DFT results

Within r2SCAN meta-GGA, the (100) face of ordered Mn2Ga0.5Al2.5 [#12] (11.8 Å thick) is found to have a work function of 4.57 eV.
Within GGA-PBEsol, the (100) surface of WPtNi [I4mm] (5.4 Å film) is found to have a work function of 4.91 eV.
Within GGA-PBEsol, the (10-10) face of hexagonal Laves phase YRu2 (9.0 Å thick) is found to have a work function of 3.16 eV.
Within DFT-LDA, a (110)-cut slab of CaPdBi (~7 Å thick, outermost Ca replaced by Y) is found to have a work function of 4.30 eV.
Within r²SCAN+rVV10, the (11-20) face of Mo2CoNiSi2 [#160] (5.8 Å thick) is found to have a work function of 4.66 eV.
Within HSE06+D3(BJ), a 2D form of WReSe4 [#59] (1 layer thick) is found to have a work function of 4.43 eV.
The (001) surface of Ba2Pb [Pnma] (21.2 Å film) was studied in r2SCAN meta-GGA, where its work function equals 2.76 eV.
Within HSE06 hybrid DFT, the (100) surface of HfCuSiAs [P4/nmm] (3.6 Å film) (remark: doubtful) is found to have a work function of 4.83 eV.
Within BLYP, the (101) face of BaMg3La2 [#123] (11.4 Å thick) is found to have a work function of 1.53 eV.
Within r2SCAN meta-GGA, the (10-10) face of Sc2Au4ZnGa [#166] (5.3 Å thick) is found to have a work function of 4.39 eV.
The (10-11) face of V7Co6 [#166] (4.0 Å thick) was studied in vdW-DF2, where its work function equals 4.58 eV.
The (0001) face of Co2Ga2Sn [#164] (9.7 Å thick) was studied in HSE06 hybrid DFT, where its work function equals 4.68 eV.
Within GAM, a (10-10)-cut slab of PtAg5 (approximately 13 Å in thickness, {11-20}-oriented with respect to the parent hexagonal axes) is found to have a work function of 4.11 eV.
The (0001) surface of RbMo3Se3 [P63/m] (11.2 Å film) was studied in GGA-PBEsol, where its work function equals 4.32 eV.
The (110) face of Fe2Pt3Ni [#123] (7.6 Å thick) was studied in r2SCAN meta-GGA, where its work function equals 4.99 eV.
Within GGA-PBEsol, the (10-10) face of Mg4Rh2PtAu [#166] (3.8 Å thick) is found to have a work function of 3.64 eV.
The (110) face of Ba2Sr6Ca [#12] (10.8 Å thick) was studied in GGA-PBEsol, where its work function equals 2.40 eV.
Within HSE06 hybrid DFT, the (010) surface of HfRuSi [Pnma] (8.1 Å film) is found to have a work function of 4.53 eV.
The (001) surface of Au8InSn2 [C2/m] (6.4 Å film) was studied in GGA-PBEsol, where its work function equals 4.54 eV.
Within r²SCAN+rVV10, the (10-10) face of Hf3RhCo2Al3 [#189] (17.8 Å thick) is found to have a work function of 4.11 eV.
The (101) surface of MoPt5Cu4 [P4/mmm] (10.9 Å film) was studied in AM05, where its work function equals 4.91 eV.
Within r2SCAN meta-GGA, the (101) face of Pd2CuAl3 [#123] (8.6 Å thick) is found to have a work function of 4.45 eV.
A (110)-cut slab of RhPt4 (around 9 Å thick, {210} surface in the parent cubic setting, substitutional Pd on the outermost Pt sites) was studied in HSE06 hybrid DFT, where its work function equals 5.05 eV.
Within r2SCAN meta-GGA, the (001) face of AgSn2Bi [#63] (4.3 Å thick) is found to have a work function of 4.51 eV.
The (11-20) surface of Ti3WRu4 [R-3m] (4.3 Å film) was studied in HSE06 hybrid DFT, where its work function equals 4.48 eV.
The (001) face of Ti2RhSi2 [#12] (7.9 Å thick) was studied in DFT-LDA, where its work function equals 3.84 eV.
The (111) face of Ti6In2O [#225] (14.3 Å thick) was studied in r2SCAN meta-GGA, where its work function equals 4.43 eV.
The (100) surface of ZrCoGe [P4/nmm] (7.6 Å film) was studied in r2SCAN meta-GGA, where its work function equals 3.89 eV.
The (010) face of Zr8CN2 [#12] (7.7 Å thick) was studied in MS-B86bl, where its work function equals 2.89 eV.
Within r²SCAN+D3(BJ)-ATM, the (110) face of MoIr [#123] (9.7 Å thick) is found to have a work function of 4.64 eV.
Within DFT-LDA, a 2D form of ordered HfS1.5Te0.5 [#6] (N = 2 layers) (remark: doubtful) is found to have a work function of 5.22 eV.
Within r2SCAN meta-GGA, the (311) surface of CrIr3 [Pm-3m] (6.8 Å film) is found to have a work function of 4.78 eV.